DFT results

DFT (r2SCAN) run on rhombohedral W3SeO12 in No. 148 finished: atomic volume = 12 Å³ per atom
rev-vdW-DF2 run on monoclinic SnWMoS6 in No. 8 finished: atomic volume = 20 Å³ per atom
DFT-PBEsol run on Al2BAs3 in Imm2 finished: atomic volume = 20 Å³ per atom
HSE06+D3 run on OsHBrCl5 in Cm finished: atomic volume = 27 Å³ per atom